- hexagonal LaAuCd (P-62m, No. 189): r2SCAN density ρ 9.84 g/cm3, energy relative to competing phases -44 meV per atom, cohesive energy 3.54 eV atom⁻¹, DOS(E_F) 0.82 per eV per atom